Simulation summary

| compound | symmetry | case | functional | remark | result |
|---|---|---|---|---|---|
| Ba-doped rock-salt MgO (4 Ba replacing Mg in 16 formula units) | - | one SQS realization, zero-stress geometry, s.g. P1, a ≤ b ≤ c in pseudocubic notation | LDA | the same calculation in PBEsol on the r2SCAN+rVV10 structure missed its lab check; the rock-salt cell is probably only metastable; the rock-salt cell is partly reconstructed | ε$_{∞}$ along a 3.73; high-frequency dielectric constant along b 3.82; optical-frequency dielectric constant for E ∥ c 3.72 |
| monoclinic HfO$_{2}$ | P2$_{1}$/c | Mg incorporated on the Hf sublattice, net charge -2 e | r2SCAN | - | Bader effective charge of an individual O atom at a distance of 2.0 Å from the defect center -1.32 e; mean QTAIM charge q(O) of 2 atoms 2.1 Å from the centre of the defect -1.31 e; Bader effective charge of an individual O atom at a distance of 2.2 Å from the defect center -1.37 e; mean QTAIM charge q(O) of 2 atoms 2.3 Å from the centre of the defect -1.37 e; Bader effective charge of an individual O atom at a distance of 2.5 Å from the defect center -1.35 e; Bader effective charge of an individual Hf atom at a distance of 3.2 Å from the defect center 2.63 e |
| t-Hf$_{0.5}$Zr$_{0.5}$O$_{2}$:Zn (P42/nmc) with 9.38% Zn on the cation sublattice and 4.69% charge-compensating V_O on the O sublattice | - | fully relaxed, single Zr$_{15}$Hf$_{14}$Zn$_{3}$O$_{61}$ SQS | PBEsol | not checked against measurements; the tetragonal cell is distorted, and is tetragonal only on average | smallest pseudocubic lattice constant 5.059 angstrom; intermediate pseudocubic lattice parameter 5.106 angstrom; long-axis lattice parameter of the pseudocubic cell 5.119 angstrom |
| the aqueous cleavage of the Si-N bond of Si(NHSiH3)2(NH2)-NHSiH3 (a cluster model of silicon nitride) by acid hydrolysis with H3O⁺ | - | 3 further explicit waters, etchant at 1 mol/L, associative path | ωB97M-V/SMD//B3LYP-D4 | this method missed its lab check; the change with temperature is unreliable; ωB97M-V's Si-N barriers are far below those from measured etch rates | maximum Gibbs energy rise from the reactants or any minimum to a later transition state at 80 °C 36.3 kJ mol⁻¹; log10 of the reaction rate per bond in 1/s from the Eyring equation at 80 °C with 1 M etchant 7.5; maximum Gibbs energy rise from the reactants or any minimum to a later transition state at 160 °C 51.1 kJ mol⁻¹; log10 of the reaction rate per bond in 1/s from the Eyring equation at 160 °C with 1 M etchant 6.8 |
| hydrogen-passivated Si(100)-2×1 surface with a single H on every dimer atom | - | C atom (in C10H10Ni; bonded to H and 2 C, and to Si of the surface; one of 2 alike) of reacted NiCp2 (inserted into a surface Si-Si bond), surface coverage 0.85 nm⁻² | r²SCAN+rVV10 | other products may be lower | bonded C–H distance 1.10 angstrom; minimum C–C bond length 1.52 angstrom; longest C–C bond length 1.56 angstrom; adsorbate–surface C–Si bond length 1.92 angstrom; vertical offset Δz from the highest non-H atom of the pre-adsorption surface 1.7 angstrom |
| reaction [CH3][N]1[Si]2[N]([CH3])[C]12[CH3]* → cyclo[C(CH3)N(CH3)SiN(CH3)]* on Ir(111) | - | - | r²SCAN+rVV10//rev-vdW-DF2 | not checked against measurements | energy change of the surface reaction, each species adsorbed on its own 0.39 eV |
| am-Ga$_{2}$O$_{3}$ | - | H atom (neighbours Ga at 1.64 Å (which has 4 O), Ga at 1.65 Å (4 O); nearest O at 2.19 and 2.21 Å) at interstitial H (charge -1; as H on metal; nearest metals Ga at 1.6 Å, Ga at 1.7 Å, Ga at 2.5 Å, Ga at 2.6 Å and Ga at 3.2 Å) | r2SCAN | such values missed their lab check, which had only other elements; a learned potential made the glass; usually not the lowest form at this charge | C_Q(²H) 0.105 MHz; electric field gradient asymmetry parameter 0.05 |
| cation–anion codoped Pca2₁ ZrO$_{2}$ (La on 6.25% of cation sites, H on 3.12% of anion sites) | - | fully relaxed, single Zr$_{30}$La$_{2}$O$_{62}$H$_{2}$ SQS | r²SCAN+rVV10 | - | average AIM (Bader) charge of La 2.13 e; average AIM (Bader) charge of Zr 2.68 e; average AIM (Bader) charge of O -1.35 e; average AIM (Bader) charge of H -0.62 e |